compound  symmetry  system  method  remark  result
Si(100)-2×1 saturated with one OH and one H per dimer (OH groups aligned on one side of the row)  -  band of the antisymmetric Si-O stretch of O bonded to two Si (one mode per cell) at the reacting site after the step O-H* + SiMe3(NMe2) → O-SiMe3* + HNMe2, in-plane cell area of 1.2 nm²  PBEsol  the product may have lower forms  harmonic wavenumber 1002 cm-1
adlayer of atomic Si on Ni/Si-terminated NiSi(010) (axes b < a < c)  -  in-plane cell area 1.16 nm²  optB88-vdW//rev-vdW-DF2  not checked against measurements; lies above a mixture of thinner and denser layers in rev-vdW-DF2  mean formation energy per adsorbate (10.4 per nm², against SiH4(g) and H2(g)) -0.24 eV
wurtzite ZnO  P6₃mc  Na substituting for Zn, q = -1  r2SCAN  -  displacement of Na from the lattice site 0.00 Å
an extra Al atom in densified amorphous SiO2  -  charge +3, Fermi level at mid-gap, mean over cells' lowest sites  r2SCAN+rVV10 on r2SCAN geometries  not checked against measurements; the glass is a bond-switching model  solution energy (against bulk Al) 2.86 eV; solution energy (against a free Al atom) -0.88 eV
near-interface As dangling bond backed by Al, Ga and In (one each) in an Al₂O₃ on As-terminated In₀.₅Ga₀.₅As(001) stack  -  1.0 Å into the In0.5Ga0.5As from interface 2, the lower As-terminated (001) face of In0.5Ga0.5As against Al2O3, total charge 0, reaction: As-H + HF → As-F + H2  RPBE  one path at one site in one model; an end point may not be fully relaxed; more than one step, with one saddle converged; not checked against measurements  energy of the transition state relative to the neutral passivated site alone and HF in the gas 1.40 eV
gas-phase ion-pair formation e⁻ + AlCl(SMe) → AlCl⁺ + SMe⁻ + e⁻  -  -  CCSD(T)//ωB97X-D3(BJ)  not checked against measurements  thermochemical threshold energy at 0 K 9.20 eV
alpha-Al₂O₃  -  Zn at an interstitial site  HSE06  a lower state may be missing; the host's gap may be too narrow; this method missed its lab check  transition level above valence band (+2/0) 6.58 eV; transition level below conduction band (+2/0) 1.53 eV; transition level above valence band (0/-2) 7.57 eV; transition level below conduction band (0/-2) 0.54 eV
amorphous In-Ga oxide (In:Ga = 3:1)  -  O atom (bonded to 3 In at 2.07 to 2.13 Å), defect-free, quenched sample 2  LAK on r2SCAN geometries  such values missed their lab check; a learned potential made the glass  quadrupole coupling C_Q of ¹⁷O 5.52 MHz
amorphous Zn2SiO4  -  reaction Zn-O + H2O → Zn-OH + H-O of one molecule with one Zn-O bond, at one 2.07 Å bond picked as typical, with the attacked Zn bonded to 5 O, and the leaving O to 1 Si and 3 Zn at angles of 96°, 117° and 121° to the bond, with the molecule beside it, before it reacts  r2SCAN+rVV10  a learned potential made the glass; other bonds change too  Bader charge of the attacked Zn 1.36 e; Bader charge of the leaving O -1.49 e; Bader charge of the molecule's O -1.36 e; Bader charge of the transferred H 0.65 e
interstitial H atom in the vicinity of the a-Al₂O₃/a-SiO₂ interface  -  distance to interface 1 = 2.1 Å, in a-Al₂O₃, CN(O) = 1 at q = +1, CN(Al) = 2 at q = -1  HSE06  one site in one model; a metastable level; its depth differs with its charge; this method missed its lab check; includes rebonding  vertical level above valence band of amorphous Al2O3 (charge 0 to -1) 5.17 eV; relaxation energy after the vertical transition (charge 0 to -1) 3.26 eV; vertical level above valence band of amorphous Al2O3 (charge -1 to 0) 0.02 eV; relaxation energy after the vertical transition (charge -1 to 0) 1.90 eV; mass-weighted displacement ΔQ between the charge states (0/-1) 4.8 amu^½ Å
clean Ru(0001)  -  reaction HfCl4 → HfCl3* + Cl* at a full inhibitor layer of thiophene (bound by thiophene → C4H4S*; 2.5 per nm²), less one molecule per cell,, A = 1.57 nm² per cell  optB88-vdW//r2SCAN+rVV10  not checked against measurements  reaction energy (from the separated reactants to the adsorbed products) -1.98 eV
Hf₀.₂₅Zr₀.₇₅O₂ in the tetragonal P42/nmc structure with Ca replacing 3.12% of the cations, charge-balanced by vacancies on 1.56% of the O sites  -  cell and ions relaxed to zero stress, single Zr₂₄Hf₇CaO₆₃ SQS cell  r2SCAN+rVV10  this method missed its lab check  mean static permittivity (at fixed strain) 49.6; lowest principal static permittivity (at fixed strain) 19.9; middle principal static permittivity (at fixed strain) 60.4; highest principal static permittivity (at fixed strain) 68.4
W₂C  P3̄1m  Ag impurity, rich conditions defined by equilibrium with the elemental solids or by vacancy formation energies falling to zero, other intermetallic or compound phases disregarded  RPBE on r2SCAN geometries  the same calculation in r2SCAN missed its lab check  equilibrium activation energy of diffusion by W vacancies, from its most stable site (W-rich) 4.23 eV; equilibrium activation energy of diffusion by W vacancies, from its most stable site (C-rich) 4.18 eV
face-centered cubic Pt  -  diffusion of the Zr_Pt-Va_Pt complex, path: the lowest for long-range travel  RPBE  a rival form or path lies close; the same calculation in PBEsol missed its lab check  lowest principal value of the saddle's elastic dipole less the ground state's orientation average (positive if it expands the crystal) -0.8 eV; middle principal value of the saddle's elastic dipole less the ground state's orientation average (positive if it expands the crystal) 1.8 eV; highest principal value of the saddle's elastic dipole less the ground state's orientation average (positive if it expands the crystal) 8.6 eV
gaseous PMe2(NCO)⁺  -  doublet, cation of: (isocyanato)dimethylphosphine  ωB97X-D3(BJ)  -  P-C distance (center to ligand) 1.786 Å; P-N distance 1.620 Å; C-P-C angle 113 degrees; smallest C-P-N angle 108 degrees; largest C-P-N angle 112 degrees
β-Si3N4(0001) with 6.0 F and 6.0 NH per nm²  -  recoil ejection of NH from the surface, kick 50° from the outward normal at a random open azimuth to the group NH as a whole, which has 2 N-Si bonds to the surface and whose N lies 1.32 Å below the highest atom, 1.50 nm² cell at 0 K  r2SCAN  -  mean length of its N-Si bonds to the surface (before the kick) 1.70 Å; N-H bond length within the group (before the kick) 1.02 Å; total Bader charge of the group (before the kick) -1.51 e; Bader charge of the kicked N (before the kick) -1.98 e; mean Bader charge of the Si bonded to it (before the kick) 3.10 e
a free-standing (100) film of 6 cation layers cut from monoclinic (P21/c) HfO2  -  at +3% biaxial strain, bare  HSE06 on r2SCAN+rVV10 geometries  not checked against measurements  surface energy (mean of both faces, relative to the equally strained crystal) 1.7 J/m2; energy relative to the bulk monoclinic (P21/c) phase without strain 585.8 meV per cation; energy of the equally strained crystal that it was cut from relative to the bulk monoclinic (P21/c) phase without strain 74.7 meV per cation; magnitude of the difference between its faces' vacuum levels 0.00 eV
bixbyite In₂O₃  -  complex of a native O interstitial and a native O interstitial, charge -2, atom: O with 4 In at 2.13 to 2.16 Å and 6 O at 2.55 to 2.64 Å, part of the defect  r2SCAN ΔSCF  such values missed their lab check  core-level O 1s binding-energy shift (relative to the perfect crystal) -1.98 eV; initial-state part of the O 1s shift (relative to the perfect crystal) -2.08 eV; final-state (screening) part of the O 1s shift (relative to the perfect crystal) 0.10 eV
gaseous HfH(NMe2)3  -  name: tris(dimethylamido)hydridohafnium  r2SCAN-D4//ωB97X-D3(BJ)  not checked against measurements  vertical ionization energy 7.29 eV; adiabatic ionization energy 6.99 eV
MoP  P-6m2  free-standing 1.12 nm thick (10-10) film, 8 atomic layers, unlike faces with the top one P-terminated, with 9.7 N atoms/nm² adsorbed in an ordered layer on the top face, 300 K, current along [0001], by projection on atomic spheres  r2SCAN  the adsorbed layer is unstable against desorbing as molecules  share of the ballistic conductance (layer 6 from the top, Mo) 11.9 %; share of the ballistic conductance (layer 7 from the top, P) 1.4 %; share of the ballistic conductance (layer 8 from the top, Mo) 26.9 %
a-SiO₂ (4.1 OH/nm²)  -  reaction O-H* + Ru(EtCp)2 → O-Ru(EtCp)* + EtCpH (Ru(EtCp)2 = bis(ethylcyclopentadienyl)ruthenium) at a full inhibitor layer of (diethylamino)trimethylsilane (bound by SiMe3(NEt2) + H* → SiC3H9* + C4H11N; 2.8 per nm²), supercell area 1.45 nm², p_gas = 10 Pa  transition-state theory on HSE06-D3(BJ)//r2SCAN+rVV10  not checked against measurements; from a constrained structure, not a true saddle; one patch of a glass that a learned potential made; the final products' energy is unknown; the slab has a lower form; with estimated vibrations  log10 of the net rate per site in s⁻¹, ignoring competing reactions (150 °C) -66.4; log10 of the net rate per site in s⁻¹, ignoring competing reactions (250 °C) -54.3; log10 of the net rate per site in s⁻¹, ignoring competing reactions (350 °C) -46.1
the gas-phase reaction Al(EtCp) → Al + EtCp  -  -  a collision-limit estimate on r2SCAN-D4//PBE0-D3(BJ) with Lindemann falloff  not checked against measurements  log10 of an upper bound on the rate constant in s⁻¹ (300 °C, in 100 Pa of N2) -16.4
2H-AlN  -  As substituting for Al, charge state -3, total spin 1/2, approximate point group C1  HSE06  this charge is never the stable one  net spin on all the Al atoms 0.16 electrons; net spin on all the As atoms 0.46 electrons; net spin on all the N atoms 0.38 electrons
4H-SiC(0001) with bilayer-height steps and H termination away from the reaction site  -  reaction F* + H* → HF(g) (recombinative desorption) at two neighbouring atoms of a step's edge (C-F and C-H), A = 2.62 nm² per surface cell  RPBE//r2SCAN+rVV10  not checked against measurements; its electronic state is in doubt; other bonds change too; the surface rearranged as it relaxed  reaction energy (to the adsorbed products, before desorption) 2.22 eV; desorption energy of the gaseous product 0.02 eV